First-principles data

rock-salt TiN (Fm-3m) was studied in SCAN, where its E_f equals -1.93 eV atom⁻¹. Measurements on it find a formation enthalpy of -338 kJ/mol (cubic, 298 K).
Within PBE+D3(BJ), HfSSe (P3m1) (shear strain of +6.75% between the [11̄00] and [0001] directions) is found to have a theoretical band gap of 0.43 eV.